Calculated properties

Ta3MoC4 in #221 by HSE06 (remark: doubtful: it includes the strain energy of another functional's geometry) -> E_mix (ref. TaC and MoC, both Fm-3m) 13.96 meV per atom
TaMo3C4 in #221 by MS-B86bl (remark: doubtful: the cell and its end members may not have kept one structure) -> E_mix (ref. TaC and MoC, both Fm-3m) 2.873 meV per atom